DFT results

wurtzite GaN in P63mc, As on N's site next to Zn on Ga's site, charge 0, spin 1/2, about Cs symmetry, nucleus: Ga with 4 N at 1.93 to 1.97 Å, 3.24 Å from the atom with the most spin / r2SCAN on HSE06 geometries / quadrupole coupling eQVzz/h of ⁶⁹Ga: -8.04 MHz / net spin on the atom (in its Voronoi cell): -0.001 electrons